Calculated properties

HgBeTe2 (space group P-4m2) was studied in r2SCAN+rVV10, where its elastic constant C11 equals 84.0 GPa, its elastic constant C12 equals 25.5 GPa, its elastic constant C13 equals 41.9 GPa, its elastic constant C33 equals 76.7 GPa, its elastic constant C44 equals 28.1 GPa and its elastic constant C66 equals 14.6 GPa.
Within r2SCAN+rVV10, C4H4CuN2O4Re (space group P21/c) is found to have a Cu 3d electron count per atom (filled states) of 9.6, a normalized first moment of the occupied Cu 3d projected density of states about the VBM of -0.93 eV, a Re 5d electron count per atom (filled states) of 3.9, a normalized first moment of the occupied Re 5d projected density of states about the VBM of -6.49 eV, a C 2p electron count per atom (filled states) of 2.4 and a normalized first moment of the occupied C 2p projected density of states about the VBM of -6.22 eV.
monoclinic Ca2Sc3Bi4 (space group P2_1/c) was studied in r2SCAN+rVV10, where its average atomic basin volume of calcium from Bader analysis equals 15.3 Å³, its average atomic basin volume of scandium from Bader analysis equals 13.5 Å³ and its average atomic basin volume of bismuth from Bader analysis equals 43.9 Å³.
rhombohedral CaPd4ZnAl2 (space group R-3m) was studied in r²SCAN, where its shear modulus equals 36.1 GPa, its Young's modulus equals 95.2 GPa, its Poisson's ratio ν equals 0.32, its mass per unit volume equals 7.22 g/cm^3, its B equals 76.7 GPa and its A^U equals 1.4.